First-principles data

DFT (PBEsol) predicts that Zn2SnGeAs4 [I-4] (remark: doubtful: the gap is so narrow that the bands may be crossed or inverted) has a calculated band gap of 0.03 eV. HSE06 hybrid DFT predicts that Pd8AgGa2 (110) [C2/m] (7.6 Å thick) has a calculated band gap of 0.00 eV. OFR2 predicts that a neutral Hf vacancy (next to 3 S, 1 Se and 2 Te) in Hf4S5Se2Te [Cm] (24-atom cell) (remark: doubtful: the average over energy may be far from the value at the Fermi level itself, and can even change the other way) has a density of states within about 0.4 eV of the Fermi energy of 0.042 states/eV per atom. DFT (PBEsol) gives Rb2TeBr6 [I4/m] a cell volume per atom of 34.3 Å³/atom. HSE06@PBE predicts that SiGe (010) [Cm] (H-terminated 5.9 Å slab) has an electron affinity (EA) of 2.95 eV. r2SCAN meta-GGA predicts that I substituting for Se in CdSe [Fm-3m] (1 in 16) has a substitutional energy of 0.20 eV. DFT (PBEsol) gives NiCuSb2 (10-10) [P-3m1] (10.5 Å thick) a surface formation energy of 0.86 J/m2. PET-MAD-S 1.6 (machine-learned potential) predicts that Si substituting for Ti in 1T-TiS2 [P-3m1] (1 in 9) (remark: doubtful: it includes the strain energy of another functional's geometry) has a substitutional energy of 3.00 eV. HSE06 hybrid DFT predicts that Si3C [P-6m2] has a calculated band gap of 0.00 eV. DFT (PBEsol) gives Cu6Pd2Sn3 [C2/m] a formation energy from the elements of -0.13 eV atom⁻¹. r2SCAN meta-GGA gives a neutral lanthanum-on-platinum antisite (site 2 of 5) in La2Pt8P [Cm] (pure-element reservoirs, 33-atom supercell) a formation energy E_f of 2.40 eV. TM gives Si substituting for B in GaBNP [Pmc21] (1 in 8) (remark: doubtful: the cell isn't fully relaxed) a substitutional energy of 0.38 eV.